Simulation summary

PBE gives the potassium scandium titanium oxide KScTi$_{2}$O$_{6}$ (space group No. 38) a formation energy of -2.90 eV/atom.
SevenNet-0 (machine-learned potential) gives the Mn-Fe-Pd compound MnFePd (space group No. 156) (remark: not the ground state) a formation energy of 0.01 eV/atom.
MACE-MPA-0 (machine-learned potential) gives the strontium zirconium lanthanum oxide Sr$_{2}$ZrLaO$_{6}$ (space group No. 225) a formation energy of -2.95 eV/atom.
PBE+D3 gives In$_{3}$P$_{2}$As (space group No. 44) (remark: doubtful: it includes the strain energy of another functional's geometry) a formation energy of -0.26 eV/atom.
r²SCAN gives the cadmium copper oxide Cd$_{3}$Cu$_{4}$O$_{7}$ (space group No. 44) a formation energy of -0.87 eV/atom.
r²SCAN predicts that ordered GaP$_{0.25}$As$_{0.75}$ (space group No. 160) (remark: doubtful: it includes the strain energy of another functional's geometry) has a formation energy of -0.46 eV/atom.
SevenNet-l3i5 (machine-learned potential) predicts that Ga$_{6}$AlP$_{2}$As$_{5}$ (space group No. 8) has a formation energy of -0.39 eV/atom.
PET-OMat-S (machine-learned potential) gives WAl2 (space group I4/mmm) a formation energy of 0.01 eV/atom.
LDA predicts that BiSbS$_{3}$ (space group No. 8) (remark: doubtful: it includes the strain energy of another functional's geometry) has a formation energy of -0.36 eV/atom.
PBE predicts that Pb$_{2}$SbVO$_{6}$ (space group No. 25) (remark: doubtful: it includes the strain energy of another functional's geometry) has a formation energy of -1.48 eV/atom.
PBE predicts that the indium gallium aluminum phosphide InGaAlP$_{3}$ (space group No. 156) has a formation energy of -0.40 eV/atom.
LDA predicts that PbMn$_{4}$SeTe$_{4}$ (space group No. 160) has a formation energy of 0.07 eV/atom.